Computed values

r2SCAN+rVV10 with HSE06 band edges run on Ag2In2Se3S (C2), praseodymium atom occupying a silver lattice site (remark: further charges may be stable; 4f levels left out) finished: double donor level (+2/+1) above Ev = 1.11 eV, double donor level (+2/+1) below Ec = 0.05 eV, donor level (+1/0) above Ev = 1.15 eV, donor level (+1/0) below Ec = 0.01 eV